Calculated properties

| Crystal | Symmetry | Theory | Mean atomic volume [Å^3/atom] |
|---|---|---|---|
| tetragonal Cl4I2TiTl2 | I4/mmm, No. 139 | r²SCAN+rVV10 | 29.8 |
| orthorhombic AuTe2Y | Imm2, No. 44 | r²SCAN+rVV10 | 29.2 |
| tetragonal GaMg4Sr5 | P4/mmm, No. 123 | DFT (r2SCAN) | 35.1 |
| cubic GaPdScZn | F-43m, No. 216 | DFT (r2SCAN) | 15.9 |